Task: estimate the a mean-field microkinetic model on r2SCAN+rVV10//rev-vdW-DF2 (worse than guessing on published processes) result for the Al₃Ti film grown by thermal ALD from successive TiI₄, Al(CH₃)₃ and H₂ exposures, in that order, on Al-terminated Al₃Ti(110) (doses: 10 Pa for 2 s then 100 Pa for 10 s then 100 Pa for 10 s, with 5 s purges) (remark: this model missed its lab check; saturation is unsure, as dense layers rebuild the surface; no growth of Al3Ti, with solid TiC favoured; that may be false, as this functional puts deposition too far uphill; the outcome rests on a by-product's vapour pressure, which is very unsure).
Answer: net Al growth per cycle (200 °C) 0.099 atoms/nm² and net Ti growth per cycle (200 °C) 0.10 atoms/nm²

Task: estimate the a mean-field microkinetic model on rev-vdW-DF2 (worse than guessing on published processes) result for thermal ALD of NiAl on Al/Ni-terminated NiAl(110) from Ni(EtCp)2, then Al(CH3)2Cl, then H2 (doses: 10 Pa for 2 s then 100 Pa for 10 s then 100 Pa for 10 s, with 5 s purges) (remark: this model missed its lab check; growth from the precursor alone may be false; the model has no sink for the precursor's carbon, so any that stays limits growth; no growth of NiAl, with solid C favoured; that may be false, as this functional puts deposition too far uphill).
Answer: net Al growth per cycle (100 °C) 0.00 atoms/nm² and net Ni growth per cycle (100 °C) 0.00 atoms/nm²

Task: estimate the a mean-field microkinetic model on rev-vdW-DF2 (worse than guessing on published processes) result for CoAl atomic layer deposition (thermal, dose order Co(iPr-dad)2, AlI₃, H₂, starting surface Al/Co-terminated CoAl(110)) (doses: 10 Pa for 2 s then 100 Pa for 10 s then 100 Pa for 10 s, with 5 s purges, iPr-dad: 1,4-diisopropyl-1,4-diazabutadiene) (remark: this model missed its lab check; the model has no sink for the precursor's carbon, so any that stays limits growth; no growth of CoAl, with solid AlN favoured; that may be false, as this functional puts deposition too far uphill).
Answer: net Al growth per cycle (100 °C) 0.00 atoms/nm² and net Co growth per cycle (100 °C) 0.00 atoms/nm²

Q: What does a mean-field microkinetic model on optB88-vdW//rev-vdW-DF2 (worse than guessing on published processes) give for thermal ALD of TiAl on Al-terminated γ-TiAl(110) from Ti(CH3CH(CH3)O)4, then AlH3(N(CH3)3) (doses: 10 Pa for 2 s then 100 Pa for 10 s, with 5 s purges) (remark: this model missed its lab check; the model has no sink for the precursor's carbon, so any that stays limits growth; saturation is unsure, as dense layers rebuild the surface; no growth of TiAl, with solid TiC favoured; that may be false, as this functional puts deposition too far uphill)?
A: The net Al growth per cycle (100 °C) is 0.00 atoms/nm² and the net Ti growth per cycle (100 °C) is 0.00 atoms/nm².